Computed values

Task: estimate the r2SCAN result for Sr₂CuInO₃S [P4/nmm].
Answer: heat of formation -2.1 eV/atom

Task: estimate the r2SCAN+D4 result for Rb₂Ag₂ThS₄ [C2/m] (remark: doubtful: it includes the strain energy of another functional's geometry).
Answer: heat of formation -1.4 eV/atom